Simulation summary

Calculations on a C atom (bonded to H and 3 F) of intact adsorbed CHF3 on clean m-HfO2(-111) (surface coverage 0.76 nm⁻²) with r²SCAN ΔSCF on r²SCAN+rVV10 geometries (remark: its lab check passed, but had no case like this; less sure, as electrons probably drifted into a level that the hole pulls down) yield a core-level C 1s binding energy (from the vacuum level of the adsorbate-free surface, calibrated to one measured line) of 297.96 eV.

Calculations on a C atom (bonded to 3 C) of intact adsorbed (1,5-cyclooctadiene)(ethylcyclopentadienyl)iridium on pristine iridium (111) substrate (surface coverage 0.63 nm⁻²) with r²SCAN ΔSCF on r²SCAN+rVV10 geometries (remark: its lab check passed, but had no case like this; partly dissociated, with a bond stretched by over 18%; a charge-transfer final state, so the main line may lie higher) yield a core-level C 1s binding energy (from the Fermi level, calibrated to one measured line) of 283.30 eV.

With PBEsol ΔSCF on r²SCAN+rVV10 geometries, we obtain for a C atom (in a molecule with no bond to the surface; bonded to 2 H, N and C; C-N 1.46 Å, C-C 1.53 Å; one of 5 alike) of intact adsorbed Ta(NtBu)(NEt2)3 on (0001)-oriented β-Si3N4 with surface concentrations of 6.0 × 10¹⁴ NH2/cm² and 6.0 × 10¹⁴ NH/cm² (surface coverage 0.67 nm⁻²) (remark: its lab check passed, but had no case like this) a core-level C 1s binding energy (from the vacuum level of the adsorbate-free surface, calibrated to one measured line) of 290.23 eV.

With HSE06 ΔSCF on r²SCAN+rVV10 geometries, we obtain for a C atom (in C2H6N; bonded to 3 H and N; one of 2 alike) of reacted SiMe2(NMe2)2 (split into C4H12NSi (on Ga and O) and C2H6N (on Ga)) on clean β-Ga2O3(010) surface (surface coverage 0.73 nm⁻²) (remark: its lab check passed, but had no case like this; the surface is metastable, as it has a lower form; other products may be lower) a core-level C 1s binding energy (from the vacuum level of the adsorbate-free surface, calibrated to one measured line) of 291.28 eV.

With PBEsol ΔSCF on r²SCAN+rVV10 geometries, we obtain for a C atom (in C5H7O2; bonded to H and 2 C) of reacted acetylacetone (enol) (split into C5H7O2 (on Al) and H (on O)) on bare α-Al2O3(1-102) (coverage 0.82 per nm²) (remark: other products may be lower) a core-level C 1s binding energy (from the vacuum level of the adsorbate-free surface, calibrated to one measured line) of 289.66 eV.

Calculations on a C atom (bonded to H, 2 C and Mg; C-C 1.42 Å, C-Mg 2.33 Å; one of 5 alike) of intact adsorbed MgCp2 on dehydrated a-SiO2 (strained, exposed Si sites, 1.4 free OH nm⁻²) (surface coverage 0.69 nm⁻²) with PBEsol ΔSCF on r²SCAN+rVV10 geometries (remark: its lab check passed, but had no case like this; one small patch, and a learned potential made the glass; the surface is metastable, as it has a lower form; partly dissociated, with a bond stretched by over 18%; at best metastable, as a reacted form is lower) yield a core-level C 1s binding energy (from the vacuum level of the adsorbate-free surface, calibrated to one measured line) of 290.34 eV.

With HSE06 ΔSCF on r²SCAN+rVV10 geometries, we obtain for a C atom (bonded to 3 H and C) of intact adsorbed EtCOOH on hydroxylated anatase TiO2(001) at a terminal OH coverage of 4.7 nm⁻² (surface coverage 0.78 nm⁻²) (remark: the real surface's full reconstruction is left out) a core-level C 1s binding energy (from the vacuum level of the adsorbate-free surface, calibrated to one measured line) of 290.41 eV.

With PBEsol ΔSCF on r²SCAN+rVV10 geometries, we obtain for a C atom (in C14H18Ru; bonded to 3 C) of reacted Ru(EtCp)2 (rearranged) on pristine ruthenium (0001) substrate (surface coverage 0.99 nm⁻²) (remark: its lab check passed, but had no case like this; other products may be lower) a core-level C 1s binding energy (from the Fermi level, calibrated to one measured line) of 284.26 eV.

Calculations on a C atom (in C9H17HfN2; bonded to 3 H and N; one of 4 alike) of reacted HfCp(NMe2)3 (split into C9H17FHfN2 (with F from the slab, with no bond to the surface) and C2H6N (on Si)) on Si(100)-(2×1), with one F on each dimer atom (coverage 0.85 per nm²) with r²SCAN ΔSCF on r²SCAN+rVV10 geometries (remark: its lab check passed, but had no case like this; other products may be lower) yield a core-level C 1s binding energy (from the vacuum level of the adsorbate-free surface, calibrated to one measured line) of 291.20 eV.